At the DFT-r2SCAN level, the Y-Ag-Al compound Y₂AgAl [P4/mmm, tetragonal] shows an Y 4d contribution to N(EF) in states per eV per Y atom of 1.05, an Ag 4d contribution to N(EF) in states per eV per Ag atom of 0.11 and an Al 3p contribution to N(EF) in states per eV per Al atom of 0.47.
At the r²SCAN + spin-orbit coupling level, LiTlBi2O6 [R3] shows a VB spin splitting of 10 meV, an energy separation of the spin-split conduction bands of 0.00 meV and a spin-splitting coefficient αCB of 0.06 eV Å.
According to DFT-r2SCAN, the Lu-Fe-Al compound LuFe₄Al₈ [I4/mmm, tetragonal] has a theoretical band gap of 0.00 eV.
At the DFT-r2SCAN level, the Sr-Co-Zn compound SrCoZn [Imma, orthorhombic] shows a net magnetic moment μ of 0.39 Bohr magnetons per atom.
According to DFT-r2SCAN, KTl(SH)2 [I4/m] has a conduction-band effective mass of 0.32 m₀.
According to DFT-r2SCAN, the calcium zirconium oxide Ca₃Zr₂O₇ [Cmcm, orthorhombic] has a theoretical density of 4.20 g/cm3.
At the r²SCAN+U level, the calcium nickel fluoride CaNi₂F₆ [P3̄1m, trigonal] shows a shear modulus of 34.5 GPa, a Young's modulus E of 91.5 GPa, a Poisson's ratio σ of 0.33, a theoretical density of 3.95 g/cm3, a modulus of hydrostatic compression of 85.6 GPa and a universal elastic anisotropy index of 0.83.
At the r²SCAN+rVV10 level, the zinc beryllium iodide ZnBeI₄ [I222, orthorhombic] shows a conduction-band effective mass of 0.74 m₀.
According to DFT-r2SCAN, the Ca-Pt-Cu-Al compound Ca₂Pt₄CuAl₃ [P4̄m2, tetragonal] has a platinum 5d occupation number per atom of 9.2, a centre of gravity of the occupied Pt 5d states with respect to the Fermi energy of -3.84 eV, a copper 3d occupation number per atom of 9.8, a centre of gravity of the occupied Cu 3d states with respect to the Fermi energy of -2.71 eV, an aluminum 3p occupation number per atom of 2.3 and a centre of gravity of the occupied Al 3p states with respect to the Fermi energy of -3.56 eV.
According to DFT-r2SCAN, CrMn5Fe2 [I4/mmm] has an ε1 at 633 nm of -0.94 and an optical dielectric constant (imaginary part, 633 nm) of 32.
At the DFT-r2SCAN level, ErHO₁₂P₄ [P2₁/c, monoclinic] (remark: 4f levels left out) shows an E above hull of 0.0 meV atom⁻¹ and a theoretical density of 3.54 g/cm3.
According to DFT-r2SCAN, the Sc-Ru-Rh-Sn compound Sc₃Ru₂RhSn₃ [P6̄2m, hexagonal] has a bandgap calculated with spin–orbit coupling (SOC) of 0.00 eV.
According to r²SCAN+U+rVV10, the rubidium yttrium iron bromide RbYFeBr₆ [C2, monoclinic] has an effective mass of holes in the c direction of 20 m₀.
At the DFT-r2SCAN level, Mn2Pt5Cu [I4/mmm] shows an ε″ (interband, 0.5 eV) of 75, an ε″ (interband, 0.75 eV) of 44, an ε″ (interband, 1 eV) of 29, an ε″ (interband, 1.25 eV) of 24, an ε″ (interband, 1.5 eV) of 25 and an ε″ (interband, 2 eV) of 28.
At the DFT-r2SCAN level, the Ba-Au compound Ba₄Au₃ [R3̄m, rhombohedral] shows a plasma frequency of 2.71 eV, an rms electron group velocity at EF of 3.76 ×10⁵ m/s, a product of resistivity and mean free path of 27.4 ×10⁻¹⁶ Ω m², an ωp,min of 2.65 eV, a largest principal plasma frequency of 2.74 eV and a resistivity scaling figure of merit ρλ for the best axis of 27.1 ×10⁻¹⁶ Ω m².
According to DFT-r2SCAN, the Sc-Ru-Rh compound Sc₄Ru₃Rh [I4/mmm, tetragonal] has a K0 of 152 GPa.
According to DFT-r2SCAN, the calcium silver hafnium fluoride CaAg₂HfF₈ [Pmmm, orthorhombic] has a stiffness coefficient c11 of 153 GPa, a stiffness coefficient c12 of 51.1 GPa, a stiffness coefficient c13 of 62.8 GPa, a stiffness coefficient c22 of 120 GPa, a stiffness coefficient c23 of 50.1 GPa and a stiffness coefficient c33 of 115 GPa.
At the DFT-r2SCAN level, the calcium lanthanum neptunium nitride Ca₂La₃NpN₆ [P1̄, triclinic] shows a magnetization of 0.12 T.
According to DFT-r2SCAN, the yttrium rhodium boride Y₂Rh₉B₆ [P6/mmm, hexagonal] has an ε″ (interband, 0.5 eV) of 41, an ε″ (interband, 0.75 eV) of 28, an ε″ (interband, 1 eV) of 22, an ε″ (interband, 1.25 eV) of 17, an ε″ (interband, 1.5 eV) of 22 and an ε″ (interband, 2 eV) of 18.
According to DFT-r2SCAN, the Ta-Nb-W compound Ta₄NbW₅ [P4/mmm, tetragonal] has a product of resistivity and electron mean free path along the least favourable axis of 7.78 ×10⁻¹⁶ Ω m².
According to r²SCAN shifted to the HSE06 gap, LiPb2IO6 [C2/m] has a n(0) of 2.19, a clamped-ion dielectric permittivity ε(∞) of 4.80, a 589 nm refractive index of 2.25, an optical birefringence (λ → ∞) of 0.011, a refractive-index anisotropy at 589 nm of 0.012 and an Abbe number of 26.
At the DFT-r2SCAN level, the tantalum nickel silicide Ta₃Ni₂Si [Fd3̄m, cubic] shows a tantalum 5d occupation number per atom of 4.1, a centre of gravity of the occupied Ta 5d states with respect to the Fermi energy of -2.54 eV, a nickel 3d occupation number per atom of 8.8, a centre of gravity of the occupied Ni 3d states with respect to the Fermi energy of -2.71 eV, a silicon 3p occupation number per atom of 3.2 and a centre of gravity of the occupied Si 3p states with respect to the Fermi energy of -4.64 eV.
At the DFT-r2SCAN level, the titanium nickel silicide Ti₂Ni₉Si [P4/mmm, tetragonal] (remark: metallic, and in good metals electrons carry most of the heat) shows a ratio of bulk modulus to shear modulus of 1.99, a longitudinal sound velocity of 6.74 km s⁻¹, a speed of sound (transverse waves) of 3.70 km s⁻¹, an average sound velocity of 4.12 km s⁻¹, a θD of 551 K and a lower limit of lattice thermal conductivity of 1.6 W/m·K.
At the r²SCAN+U level, the magnesium iron ruthenium oxide Mg₂FeRuO₆ [R3, rhombohedral] shows a mh* (ab plane) of 3.3 m₀ and an effective mass of holes in the c direction of 3.5 m₀.